DFT results

r-boron nitride, -1% uniaxial strain along [11-20] by r2SCAN+rVV10 → min. optical phonon freq. at Γ (imag. as negative) 759.9 1/cm, lattice thermal conductivity at room temperature, averaged over x, y and z 208.9 W/m-K, phonon thermal conductivity perpendicular to the c-axis at room temperature 308.9 W/m-K, average lattice thermal conductivity of the isotopically pure crystal at room temperature 270.6 W/m-K; vs expt.: unstrained BN (cubic, F-43m): thermal conductivity = 600 W/(m K) (polycrystal); unstrained BN (h-BN, P63/mmc): thermal conductivity = 602 W/(m K) (in the basal plane, 298 K, trilayer, uncertainty 247)